B3LYP-D4/C-PCM run on first intermediate in the aqueous cleavage of the Si-Si bond of SiH(OH)-Si on an edge of a ten-atom cage cut from silicon and capped with H, as on a (100) face (a cluster model of silicon) by HF2⁻ with NH4⁺, 3 further explicit waters, etchant at 1 mol/L, its parts already together, associative path; at this point: adduct finished: interatomic distance r(Si-Si) for the bond to the departing group = 2.491 Å, new Si–F bond length = 1.804 Å, angle of the new bond relative to the bond to the leaving group = 173 deg
DFT-r2SCAN run on Si vacancy with added H near the interface of HfO2/SiO2 on Si0.75Ge0.25(001) strained to Si, 3.1 Å deep in Si0.75Ge0.25, from interface 1 at its top (001) face bordering SiO2 (remark: one site in one model; the defect moves or rebonds away from this site; not checked against measurements) finished: energy gained by moving H from an interstitial site 6.6 Å into Si0.75Ge0.25 to the bound site, E_F at the gap centre of Si0.75Ge0.25 = 2.23 eV, dissociation energy to interstitial H 6.6 Å inside the Si0.75Ge0.25, Fermi level at the bottom of the Si0.75Ge0.25 conduction band = 1.68 eV
HSE06 on r2SCAN geometries run on amorphous In-Ga-Zn oxide (In:Ga:Zn = 2:1:3), O atom (bonded to 2 In and 2 Zn; 2.57 Å from the defect) at an O vacancy holding one H (charge +1; as H on metal; the missing O was bonded to 3 In and 1 Zn; nearest metals In at 2.0 Å, Zn at 2.3 Å, In at 2.4 Å, In at 2.5 Å and Zn at 2.8 Å) (remark: such values missed their lab check; a learned potential made the glass; the sign means little, as η is near 1) finished: ¹⁷O quadrupolar coupling constant C_Q = -2.02 MHz
DFT-r2SCAN run on interfacial Mn in the Cu(111)/TaN(111) coincidence cell (rocksalt TaN terminated by Ta), substitutional at the most loosely packed Cu site, 0.72 nm² per solute, 13:9 supercell matching, rotation 13.9°, in-plane strain in TaN of -2.3% and -2.3% (remark: not checked against measurements; an idealized interface, with no sites tried inside the TaN; the partner has distorted) finished: energy change on moving the solute from a substitutional site in bulk Cu to the segregation site = -0.08 eV
r2SCAN+rVV10 run on wurtzite GaN with Mg on 12.5% of the cation sites and Mo on 4.17% of the cation sites, stress-free, one quasi-random Ga40Mg6Mo2N48 cell, lowest unconstrained path found for polarization reversal in 48 formula units (remark: not checked against measurements) finished: polarisation switching barrier = 101.0 meV per formula unit
DD-PBE0 on HSE06 geometries run on bixbyite In2O3, Al–Mg defect pair (Al_In–Mg_In), charge 0, spin 1/2, on the In site with 6 O at a mean 2.18 Å and the In site with 6 O at a mean 2.19 Å, about C1 symmetry, nucleus: In with 6 O at 2.12 to 2.26 Å, 2.26 Å from the atom with the most spin (remark: a lower, rearranged state exists; the isotropic part lacks core polarization) finished: A_iso(¹¹⁵In) = -103 MHz, ¹¹⁵In dipolar hyperfine coupling T (A∥ = A_iso + 2T) = -2.66 MHz
r2SCAN+rVV10 run on bare TiO2 anatase (101), top Ti atom (originally bonded to 5 O) carrying 3 dmae (the surface has 3 H on its O atoms; dmae = 2-dimethylaminoethoxide), A = 1.55 nm² per surface cell (remark: a state may be metastable; crowded by its periodic images) finished: q_Bader(Ti) = 2.35 e, net Bader charge of all ligands = -1.58 e, outward atomic displacement of Ti = 0.38 Å, shortest bond length between the Ti atom and the surface = 1.91 Å, CN of Ti to the surface (remaining bonds, excluding ligands) = 3
DFT (LDA) run on AlN in the NaCl (B1) structure containing 4.17% strontium and 4.17% zirconium on the metal sites, σ = 0, single SQS configuration, Al44Sr2Zr2N48 (remark: the same calculation in HSE06 missed its lab check) finished: theoretical bandgap energy (counting any defect levels) = 2.38 eV
r2SCAN+rVV10 on rev-vdW-DF2 geometries run on β-Ga2O3, clean (010) surface, ordered monolayer of the thiol C6H6S (R-SH → RS* + H*, R = phenyl, H* on a surface anion), molecules packed at 2.91 per nm², 2 to a cell (remark: this kind of calculation missed its lab check; such changes were mostly too negative) finished: WF shift vs. uncoated substrate (flat-band vacuum-level step) = -1.04 eV
DFT-r2SCAN run on layered hexagonal (held flat) Al0.67Sc0.33N with Ca on 2.08% of the cation sites and Ti on 2.08% of the cation sites, stress-free, one quasi-random Al30Sc16TiCaN48 cell (remark: not checked against measurements) finished: a-axis lattice constant = 3.454 Å, c-axis length = 4.299 Å
CCSD(T)//ωB97X-D3(BJ) run on gas-phase ion-pair formation e⁻ + SiCpF3 → SiCpF2⁺ (rearranged) + F⁻ + e⁻ (remark: not checked against measurements) finished: E_th (thermochemical, 0 K) = 10.39 eV
DFT-r2SCAN run on amorphous indium tin zinc oxide (In:Sn:Zn = 1:1:1 in atomic ratio) with interstitial hydrogen, q = +1, O–H group with O–Zn = 2.04 Å, O–Sn = 2.29, 2.32 Å, H···O = 1.96 Å to the next O (remark: a learned potential made the glass; this method's wavenumbers just missed their lab check) finished: harmonic O-H stretching frequency = 3447 cm^-1, O–H distance = 0.982 Å, Bader atomic charge of H = 0.61 e
DFT-HSE06 run on HfZrO4 [Pc], N–N defect pair (N_O–N_O), polar orthorhombic phase, Hf and Zr in alternate (001) planes, charge +1, spin 1/2, on the O site with 1 Hf and 2 Zr at a mean 2.11 Å and the O site with 1 Hf and 2 Zr at a mean 2.11 Å, about C1 symmetry, nucleus: N with 1 N at 1.36 Å, 2 Zr at 2.19 to 2.20 Å and 2 Hf at 2.34 to 2.90 Å, part of the defect, 1.36 Å from the atom with the most spin finished: ¹⁴N HFC principal value A_ii (lowest in magnitude) = -9.47 MHz, nitrogen-14 hyperfine interaction tensor eigenvalue with the middle absolute value = -10.5 MHz, ¹⁴N hyperfine A-tensor eigenvalue with the largest absolute value = 34.9 MHz, core-polarization contribution to the ¹⁴N isotropic hyperfine coupling constant = -14.6 MHz
DD-r2SCAN run on α-quartz SiO2, vacancy–H defect pair (V_Si–H_i), net moment 1 μB in the 0 state and 0 μB in the -1 state, metastable atomic configuration in the 0 and -1 states (remark: such values missed their lab check) finished: E_em for electron capture at q = 0 (vertical, if radiative) = 4.07 eV, vertical photoionisation energy for electron release from charge state -1 = 7.47 eV, vertical photoluminescence energy for hole capture at charge -1 = 3.12 eV, vertical optical transition energy for hole ionization at q = 0 = 6.51 eV
DFT-r2SCAN run on AlP (F-43m) with Sn replacing 3.12% of the Al atoms (7.6×10²⁰ cm⁻³), neutral dopants arranged periodically, fixed undoped r2SCAN cell, without spin-orbit interaction (remark: not checked against measurements) finished: doped-to-undoped band velocity ratio at the Fermi surface, corrected for supercell band folding = 0.96, retained spectral weight (unfolded band, Fermi surface) = 96 %, tin admixture in the band at the Fermi energy = 7.8 %, site-projected band weight at the Fermi surface (replaced atom, before doping) = 1.6 %
transition-state theory on PBEsol with r2SCAN+rVV10's prefactor run on single indium adatom on the silicon (100)-(2×1) surface with one hydrogen atom bonded to every dimer atom (remark: the same calculation in r2SCAN+rVV10 missed its lab check on barriers) finished: rate constant k_hop(25 °C) per path, second easiest direction = 11000 s⁻¹, rate constant k_hop(100 °C) per path, second easiest direction = 390000 s⁻¹, rate constant k_hop(250 °C) per path, second easiest direction = 2.4e+07 s⁻¹, rate constant k_hop(400 °C) per path, second easiest direction = 2.4e+08 s⁻¹
r2SCAN+rVV10//rev-vdW-DF2 run on the reaction (Cp)* + O* → cyclo[CCHCHCHCH]* + OH* on Cu(111) (remark: not checked against measurements) finished: reaction energy at infinite separation of the adsorbed species = 0.58 eV
DFT-HSE06 run on P on Si's site with added H near the interface of SiO2 on the polar faces of 4H-SiC, 3.2 Å into the 4H-SiC from interface 1, the Si face, (0001), of 4H-SiC against SiO2 (remark: one site in one model; the passivant doesn't stay bonded at the defect; this method missed its lab check) finished: E_t − E_v (+2/0), 4H-SiC = 1.33 eV
rev-vdW-DF2 run on surface reaction O2(ad) → 2 O(ad) on Rh(111) with coadsorbed CO (9.9 nm⁻²), lateral cell area: 1.01 nm² (remark: this method missed its lab check on clean surfaces' barriers; any barrier to entering the layer is left out) finished: apparent activation barrier, referenced to the gas-phase reactant = -0.86 eV
B3LYP-D4/C-PCM run on intermediate minimum along the reaction coordinate for Zn–Te scission by HBr in the water-solvated ZnTe model cluster Zn(OH)(H2O)2-TeH, 3 further explicit waters, etchant at 1 mol/L, its parts already together, a path on which the metal first binds the new group; at this point: with the bond whole and a new group other than water on the metal finished: Zn–Te(leaving group) distance = 2.601 Å, new Zn–Br bond length = 2.442 Å, angle of the new bond relative to the bond to the leaving group = 126 deg
PBEsol on HSE06 geometries run on zinc-blende SiGe [F-43m], Fe on Si's site, an ordered alloy, charge 0, spin 2, about C3v symmetry, nucleus: Fe with 4 Ge at 2.42 to 2.47 Å, part of the defect and with the most spin (remark: transition-metal guests' couplings missed their lab check; not a gapped ground state in this method; the orbital term is left out, and may be large) finished: ⁵⁷Fe Fermi contact coupling = -3.47 MHz, ⁵⁷Fe dipolar hyperfine parameter A_dip (A∥ = A_iso + 2A_dip) = -1.02 MHz
optB88-vdW//rev-vdW-DF2 run on the reaction CH3CH(CH3)OH* → CH3C(CH3)OH* + H* on Mo(110) precovered with 1.8 CH2CHCHCH2 per nm², 1.12 nm² cell (remark: the same calculation in rev-vdW-DF2 missed its lab check on clean surfaces' barriers; the layer has a lower arrangement that the search missed) finished: energy barrier for the surface reaction from the adsorbed initial state = 0.97 eV, TS energy shift, covered minus clean surface, gas-referenced = 0.22 eV
HISS run on monoclinic ZrO2 [P21/c], As on O's site, on the O site with 3 Zr neighbours at a mean 2.09 Å, net spin 0 μB at charge +1 and 1 μB at charge 0, in a metastable form at charge +1 (remark: it has rearranged away from the named sites; one charge is never the lowest (negative U); this method missed its lab check) finished: charge-state transition level (+/0) referenced to the VBM = 4.33 eV, charge-state transition level (+/0) under the CBM = 1.81 eV
PBE0-D3(BJ)/SMD//B3LYP-D4 with no outer waters run on [RuI(H2O)5]²⁺ + I⁻ = [RuI2(H2O)4]⁺ + H2O in aqueous solution (remark: the same calculation in ωB97M-V/SMD missed its lab check; the method's mean absolute error on like measurements is 10.0 log units) finished: log10 of the association constant at 25 °C = 9.8
LAK on r2SCAN geometries run on amorphous InGaZnO4, O atom (neighbours Zn at 1.95 Å (which has 4 O), Ga at 1.95 Å (4 O), Zn at 1.97 Å (4 O), Ga at 2.03 Å (4 O); 2.38 Å from the defect) at an O vacancy holding one H (charge -1; as H on metal; the missing O was bonded to 2 Ga and 1 Zn; nearest metals Ga at 1.4 Å, Zn at 1.9 Å, Ga at 2.3 Å, Ga at 3.0 Å and Zn at 3.4 Å) (remark: such values missed their lab check; a learned potential made the glass; it may ionize in a larger cell; metals trap two of the electrons, and in HSE06 such forms are almost never as stable as charge +1) finished: ¹⁷O quadrupolar coupling constant C_Q = 2.08 MHz, asymmetry parameter η of the electric field gradient tensor = 0.53
DFT-r2SCAN run on Cu substituting for Al at the coincidence interface of NiAl(110) with bcc Ta(110), substituting on the most open Al site, one solute atom per 0.70 nm², matched at 2:3 surface cells, rotated by 0°, Ta strained by 0.1% and 0.1% (remark: not checked against measurements; an idealized interface, with no sites tried inside the Ta) finished: E_seg relative to a substitutional site in bulk NiAl (negative if bound) = -0.10 eV
DD-PBE0 on HSE06 geometries run on zinc-blende GaAs [F-43m], Si–vacancy defect pair (Si_Ga–V_As), charge +1, spin 1/2, about Cs symmetry, nucleus: As with 4 Ga at 2.45 to 2.46 Å, 6.18 Å from the atom with the most spin, mean of 2 alike (remark: this charge is never the stable one; the isotropic part lacks core polarization) finished: ⁷⁵As isotropic hfcc = 27.4 MHz, ⁷⁵As anisotropic HFCC (A∥ − A_iso)/2 = 5.66 MHz
r2SCAN with a full core hole run on amorphous In-Ga-Zn oxide (In:Ga:Zn = 1:1:2), O atom (neighbours Ga at 1.82 Å (which has 4 O), Zn at 1.95 Å (4 O), In at 2.11 Å (5 O)), defect-free, quenched sample 5, 1 eV broadening, energy scale calibrated to ZnO's measured peak (remark: not checked against measurements; a learned potential made the glass) finished: O K-edge XANES peak height (absolute cross section, peak 1 of 3) = 0.97 Mb, σ_abs at O K-edge peak 2 of 3 = 0.87 Mb, O K-edge absorption cross section at the 3rd of 3 peaks = 0.39 Mb
rev-vdW-DF2 run on 6-layer stack of BN in Ab Ca Ab Bc Ca Ab stacking, stacking order: bottom → top, anions: uppercase (remark: not checked against measurements) finished: VBM relative to the vacuum level above = -5.527 eV, conduction band edge with respect to the vacuum level above the slab = -1.606 eV
RPBE//rev-vdW-DF2 run on elementary step HCN* → CH* + N* on N-covered Ir(111) with 3.9 preadsorbed N atoms per nm², lateral cell area: 1.03 nm² (remark: the barrier may be too high, as the path starts above the reactants' lowest state; the layer rearranges into a higher form than its reference, and a lower one may exist; any barrier to entering the layer is left out) finished: apparent activation barrier, referenced to the gas-phase reactant = 1.04 eV
RPBE run on a single Pt adatom on Ag(111) under 1.5% of biaxial compression (remark: not checked against measurements) finished: lowest hopping diffusion barrier = 0.036 eV
PBEsol on r2SCAN geometries run on an extra Ag atom in phosphosilicate glass with one P to eight Si, charge 0, mean over cells' lowest sites (remark: not checked against measurements; the glass is a bond-switching model) finished: heat of solution relative to bulk Ag = 2.95 eV, solution energy relative to a free Ag atom = -0.14 eV